Calculated properties

r2SCAN+U gives tetragonal K₂NiO₂ [I4/mmm] a magnetic moment per atom of 0.00 Bohr magnetons per atom.

DFT-r2SCAN gives palmierite-type Ba3Nb2O8 [R-3m] a magnetic moment per atom of 0.00 Bohr magnetons per atom.

DFT-r2SCAN predicts that orthorhombic rubidium monofluorophosphate [Pnma] has a magnetic moment per atom of 0.00 Bohr magnetons per atom.

DFT-r2SCAN predicts that cubic H₃LiPd [Pm3̄m] has a magnetic moment per atom of 0.00 Bohr magnetons per atom.

r2SCAN+rVV10 predicts that γ-Na2BeF4 [Pnma] has a magnetic moment per atom of 0.00 Bohr magnetons per atom.

r2SCAN+rVV10 predicts that monoclinic In₂S₂Te [Cc] has a magnetic moment per atom of 0.00 Bohr magnetons per atom.

In the lab, Cu3Mn4O12Y (Im-3) shows a saturation moment per atom of 0.47 μB (distorted perovskite, NaMn7O12 type, 4.2 K, magnetisation isotherms). r2SCAN+U predicts that A-site-ordered perovskite Cu₃Mn₄O₁₂Y [Im3̄] has a magnetic moment per atom of 0.50 Bohr magnetons per atom.

DFT-r2SCAN predicts that monoclinic C₆Ta₅Ti [C2/m] has a magnetic moment per atom of 0.00 Bohr magnetons per atom.

DFT-r2SCAN predicts that rhombohedral IrO₁₂Sc₆ [R3̄] (remark: the magnetic order is undecided) has a magnetic moment per atom of 0.16 Bohr magnetons per atom.

r2SCAN+rVV10 predicts that tetragonal Ag₂MgSe₄Si [I4̄] has a magnetic moment per atom of 0.00 Bohr magnetons per atom.

DFT-r2SCAN predicts that tetragonal ordered Zr₀.₂Ti₀.₈Be [P4/mmm] has a magnetic moment per atom of 0.00 Bohr magnetons per atom.

DFT-r2SCAN predicts that cubic Ga₂HgO₄ [Fd3̄m] has a magnetic moment per atom of 0.00 Bohr magnetons per atom.

DFT-r2SCAN gives monoclinic Nb₂PdSe₆ [C2/m] a magnetic moment per atom of 0.00 Bohr magnetons per atom.

DFT-r2SCAN predicts that double perovskite strontium yttrium tantalate has a magnetic moment per atom of 0.00 Bohr magnetons per atom.

r2SCAN+rVV10 predicts that orthorhombic Rh₂Sc₇Se₂ [Imm2] has a magnetic moment per atom of 0.00 Bohr magnetons per atom.

r2SCAN+U gives BiFeO4 [I41md] a magnetic moment per atom of 0.00 Bohr magnetons per atom.

DFT-r2SCAN predicts that Mg2FeH6 [Fm-3m] has a magnetic moment per atom of 0.00 Bohr magnetons per atom.

DFT-r2SCAN predicts that cubic Co₁₆Ge₇Ta₆ [Fm3̄m] has a magnetic moment per atom of 0.00 Bohr magnetons per atom.

DFT-r2SCAN gives hcp Ru [P63/mmc] a magnetic moment per atom of 0.00 Bohr magnetons per atom.

DFT-r2SCAN predicts that CoRh2 [Cm] has a magnetic moment per atom of 1.10 Bohr magnetons per atom.

r2SCAN+rVV10 gives triclinic CaI₄ [P1̄] a magnetic moment per atom of 0.00 Bohr magnetons per atom.

DFT-r2SCAN predicts that cubic BiIrZr [F4̄3m] has a magnetic moment per atom of 0.00 Bohr magnetons per atom.

DFT-r2SCAN gives cubic O₆ScY₃ [Ia3̄] a magnetic moment per atom of 0.00 Bohr magnetons per atom.

r2SCAN+rVV10 predicts that orthorhombic Ag₃Dy₂RbTe₅ [Cmcm] (remark: 4f moments left out) has a magnetic moment per atom of 0.00 Bohr magnetons per atom.

r2SCAN+rVV10 predicts that trigonal Ca₂F₂O₂ [P3̄m1] has a magnetic moment per atom of 0.00 Bohr magnetons per atom.

DFT-r2SCAN gives orthorhombic Cu₂PbS₂Te [Cmc2₁] a magnetic moment per atom of 0.00 Bohr magnetons per atom.

DFT-r2SCAN predicts that orthorhombic HfNb₁₄Ta [Cmmm] has a magnetic moment per atom of 0.00 Bohr magnetons per atom.

DFT-r2SCAN gives orthorhombic Ba₃MgO₄ [Amm2] a magnetic moment per atom of 0.00 Bohr magnetons per atom.

r2SCAN+rVV10 predicts that orthorhombic As₄Ca₃In₂ [Pnnm] has a magnetic moment per atom of 0.00 Bohr magnetons per atom.

DFT-r2SCAN gives rhombohedral BiMgO₃ [R3] a magnetic moment per atom of 0.00 Bohr magnetons per atom.

HSEsol predicts that orthorhombic Ag₃F₆Sr [Cmmm] (remark: the magnetic order is undecided) has a magnetic moment per atom of 0.00 Bohr magnetons per atom.

r2SCANh predicts that tetragonal ordered PbZr₀.₇₅Ti₀.₂₅O₃ [I4mm] has a magnetic moment per atom of 0.00 Bohr magnetons per atom.